Computed values

With PBEsol ΔSCF on r2SCAN+rVV10 geometries, we obtain for a C atom (in C4H14HfN3; bonded to 3 H and N; one of 4 alike) of the adsorbed product of the step O-Hf(C5H5)(NMe2)2* + NH3 → O-Hf(NH2)(NMe2)2* + CpH (earlier: HfCp(NMe2)3 binds at O-H and loses NMe2 as HNMe2) on SiO₂(101) (α-cristobalite, single SiOH: 4.9 nm⁻²) (adsorbate coverage of 0.61 per nm²) (remark: not checked against measurements; the product may have lower forms) a ΔE_B(C 1s) relative to C bound to one N and 3 H in gaseous (C5H5)Hf[N(CH3)2]3 of 0.10 eV.

Calculations on the gas-phase reaction W(NEtMe)5 → W(NHMe)(NEtMe)4 + C2H4 with ωB97M-V//PBE0-D3(BJ) (remark: not checked against measurements) yield a 298 K reaction enthalpy of 70.9 kJ mol⁻¹, a reaction free energy at 298 K and 1 bar of 22 kJ mol⁻¹, a reaction free energy at 500 K and 1 bar of -13 kJ mol⁻¹ and a reaction free energy at 700 K and 1 bar of -47 kJ mol⁻¹.

Calculations on the reaction [C4H9O3P]H* + Ru(EtCp)2 → [C4H9O3P]Ru(EtCp)* + EtCpH (Ru(EtCp)2 = bis(ethylcyclopentadienyl)ruthenium) at a full inhibitor layer of butylphosphonic acid (bound by BuPO3H2 + OH* → PC4H10O3* + H2O; 5.4 per nm²), less one molecule per cell, on a-Al₂O₃ (7.2 OH/nm²) (supercell area of 1.11 nm²) with rev-vdW-DF2//r2SCAN+rVV10 (remark: not checked against measurements; one patch of a glass that a learned potential made; the reference layer relaxed to a lower form; the slab has a lower form) yield an apparent barrier (transition state vs. separated reactants) of 1.59 eV, an activation barrier from the adsorbed state of 2.33 eV, an energy of the adsorbed products relative to the separated reactants of 0.80 eV and a reaction energy to the fully separated products, referenced to the separated reactants of 1.46 eV.

Calculations on a C atom (bonded to 3 H and C; C-C 1.53 Å) of intact adsorbed AlEt3 on bare Ru(0001) (coverage 0.99 per nm²) with r2SCAN+rVV10 (remark: partly dissociated, with a bond stretched by over 18%) yield a minimum bond distance r_min(C–H) of 1.09 Å, a d_max(C–H) of 1.10 Å and a height above the topmost non-hydrogen atom of the adsorbate-free surface of 3.9 Å.

With r2SCAN, we obtain for a vacancy of La in rhombohedral LaAlO3 (space group R-3c) (charge -3, atom: Al with 6 O at 1.86 to 1.94 Å, 3.2 Å from the defect) a ground-state Bader charge of Al of 2.52 e and a defect-induced change in the Bader charge on aluminum of 0.00 e.

With DD-r2SCAN, we obtain for V_Si in 3C-SiC (space group F4̄3m) (total magnetic moment 0 μB for q = 0 and 1 μB for q = -1, metastable configuration at q = -1) (remark: the spin is unsure; may be a broken-symmetry spin state) a configuration-coordinate difference ΔQ between the q = 0 and q = -1 equilibrium geometries of 0.71 amu^½ Å and a max. atomic displacement, 0/-1 of 0.06 Å.

With harmonic transition-state theory on r2SCAN+rVV10//rev-vdW-DF2, we obtain for MoOI₂* → MoI₂* + O* on Mo(111) (remark: the same calculation in rev-vdW-DF2 missed its lab check on barriers) a log10 of the site-normalized backward rate constant in s⁻¹ at unit coverages, 300 °C of 6.7.

With PW6B95-D3(BJ)//ωB97X-D3(BJ), we obtain for the reactant complex of the gas-phase reaction Ru(EtCp)(dmpd) + C6H5OH → Ru(OC6H5)(dmpd) + EtCpH (singlet; second reactant: a molecular model of a phenolic hydroxyl; surface modeled: an oxidised carbon mask, or a resist; EtCpH: 1-ethylcyclopentadiene, dmpd: 2,4-dimethylpentadienyl) (remark: not checked against measurements) a H(298 K) − ΣH(free reactants, 298 K) of -40.1 kJ mol⁻¹.

Calculations on Bi₇Cu₄S₁₂ (space group C2/m) (r2SCAN-optimized geometry with lattice parameters b < c < a) with LAK + Boltzmann transport with a constant mean free path (remark: the same calculation in r2SCAN missed its lab check; a component's sign depends on the scattering that is assumed; so anisotropic that a polycrystal's value can lie far from the mean) yield an ordinary Hall coefficient R_0 in the weak-field limit at 295 K, averaged over directions (negative for electron-like carriers) of -113 ×10⁻¹⁰ m³/C.

Calculations on the L12 Al3Sc(111) / 3.5 C atoms per nm² / L12 Al3Sc(111) junction (listed from the bottom up, close-packed rows parallel, the two leads aligned) with PBEsol + Landauer transport (remark: the same calculation in r2SCAN missed its lab check on sharp joins of pure metals; an idealized interface; a lower structure may exist) yield an areal resistance of 1.10 fΩ m², an average electron reflection coefficient of 37.3 % and a ballistic Landauer conductance per unit area of 0.3395 ×10¹⁵ S/m².

With PBEsol, we obtain for cubic zinc-blende GaN with 25% of the cations substituted by Yb (fully relaxed, single Ga₃₆Yb₁₂N₄₈ SQS) (remark: not checked against measurements) an energy above the wurtzite phase of 62.9 meV per formula unit.

With r2SCAN with semicore states, we obtain for an O atom (bonded to 1 In and 2 Ga at 1.86 to 2.25 Å) in amorphous InGaZnO4 of low density (5.24 g/cm³) (defect-free, quenched sample 6) (remark: such values missed their lab check; a learned potential made the glass) a ¹⁷O quadrupolar coupling constant C_Q of 5.73 MHz.

Calculations on F atom elimination from TeOF₂ upon gas-phase electron capture to leave the TeOF⁻ anion with B2GP-PLYP-D3(BJ)//ωB97X-D3(BJ) (remark: not checked against measurements) yield a thermochemical threshold at 0 K of 2.13 eV.

With r2SCAN+rVV10, we obtain for pyridine adsorbed on hydroxylated monoclinic HfO2(001), with 7.6 bridging OH per nm² (coverage 0.95 per nm², intact) a Q_Bader(adsorbate), net of 0.07 e and a ΔE_vac on adsorption of -1.20 eV.

Calculations on the gas-phase dissociative ionization e⁻ + Ru(allyl)Cl(CO) → RuCl(CO)⁺ + allyl + 2 e⁻ with ωB97M-V//ωB97X-D3(BJ) (remark: not checked against measurements) yield a thermochemical threshold at 0 K of 11.61 eV.

With r2SCAN+rVV10, we obtain for layered hexagonal (held flat) Al0.67Sc0.33N with Zn on 4.17% of the cation sites and Ti on 4.17% of the cation sites (stress-free, one quasi-random Al28Sc16Ti2Zn2N48 cell) an effective coordination number of Zn of 4.3, a d_mean(Zn), bond length of 2.089 Å, an effective coordination number of N of 4.5 and a d_mean(N), bond length of 2.019 Å.